We ran r2SCAN-D4//ωB97X-D3(BJ) on the gas-phase dissociative electron attachment e⁻ + AlF2I → AlF2 + I⁻ (remark: not checked against measurements) and found that its thermochemical threshold energy at 0 K is 0.40 eV. We ran r2SCAN-D4//ωB97X-D3(BJ) on the gas-phase electron-impact dissociative ionization e + NbFCl4 → NbCl4⁺ + F + 2e (remark: not checked against measurements) and found that its thermochemical threshold energy at 0 K is 12.35 eV. We ran ωB97M-V//ωB97X-D3(BJ) on the gas-phase dissociative ionization e⁻ + Mo(NtBu)(NH2)2 → Mo(NH2)2 + NtBu⁺ (rearranged) + 2 e⁻ (remark: not checked against measurements; a ground state's spin is unsure) and found that its thermochemical threshold energy at 0 K is 10.45 eV. When the electron-induced loss of a singly charged chlorine cation from gas-phase BCl2(NH3) leaving neutral BCl(NH3) and 2 free electrons is calculated with ωB97M-V//ωB97X-D3(BJ) (remark: not checked against measurements), the thermochemical threshold energy at 0 K is 17.22 eV.